According to r²SCAN+rVV10, a (101)-oriented surface of As1 Ca2 Na1 S4 Y2 (C2/m) has a surface energy γ of 0.70 J/m².

At the r²SCAN+rVV10 level, a (130)-oriented surface of As2 Hg1 Sr2 (Cmc2$_{1}$) shows a surface energy γ of 0.75 J/m².

At the DFT (r2SCAN) level, a (100)-oriented surface of Al1 Cu1 S4 Zn2 (I$\bar{4}$) shows a surface energy γ of 1.17 J/m².

At the r²SCAN+rVV10 level, a (01$\bar{1}$2)-oriented surface of trifluorosulfonium tetrafluoroborate ((SF$_{3}$)(BF$_{4}$)) (P3$_{1}$) (remark: perhaps lowered by a distortion) shows a surface energy γ of 0.20 J/m².